When GdLu7Mo11O44(SO4) (space group P1, No. 1) is calculated with r²SCAN, the density is 4.04 g cm⁻³, the energy relative to competing phases is 4 meV/atom and the cohesive energy is 6.13 eV per atom.
When a (221) slab of NiZn3 (space group Pm-3m, No. 221) (spin polarisation off) is calculated with r²SCAN, the γ_surf is 1.30 J/m^2.
When ScTa5O14 (space group C2) is calculated with r²SCAN, the volume per atom is 12.0 Å3/atom.
We ran r2SCAN+D4 on TiTe5 (space group Cmcm, No. 63) and found that its density is 5.87 g cm⁻³, its energy relative to competing phases is 4 meV/atom and its total DOS at the Fermi energy is 0.10 per eV per atom.
We ran r2SCANh on Mg15BeSi16As24P8 (space group P1, No. 1) and found that its volume per atom is 22.3 Å3/atom.
When LiZr4Zn7 (space group P2/m, No. 10) is calculated with r²SCAN, the bulk modulus K is 103 GPa.
When half-Heusler MgCuSb is calculated with r²SCAN, the bulk modulus K is 75 GPa.
When CaMg7O8 (space group Fm-3m, No. 225) is calculated with PBEsol, the heat of formation is -2.75 eV per atom.
We ran HSE06 on Hf2N2Po (space group P6_3/mmc, No. 194) and found that its computed band gap Eg is 0.00 eV.
We ran r²SCAN on RbCuTe (space group P6_3/mmc, No. 194) and found that its elastic shear modulus is 20 GPa and its Young's modulus is 50 GPa.
We ran r²SCAN on V2W3Sn (space group I4/mmm) and found that its density is 13.02 g cm⁻³, its cohesive energy is 6.13 eV per atom and its total DOS at the Fermi energy is 0.45 per eV per atom.
We ran HSE06 on Cs2CdHfS4 (space group Fddd) and found that its computed Eg^dir is 4.06 eV.
We ran r²SCAN on YTaBe2Si2 (space group P-3m1, No. 164) and found that its bulk modulus K is 135 GPa.
When Mg3ZnIn8S16 (space group P-4m2) is calculated with r2SCAN+rVV10, the elastic shear modulus is 28 GPa and the Young's modulus is 76 GPa.
We ran LDA on K4Nb9O16 (space group Fmm2) and found that its computed band gap Eg is 0.00 eV.
We ran r2SCAN+rVV10 on Li2CuSc2Hf6Te8Se8 (space group P3m1, No. 156) (spin polarisation off) and found that its density is 6.73 g cm⁻³, its cohesive energy is 4.88 eV per atom and its total DOS at the Fermi energy is 0.29 per eV per atom.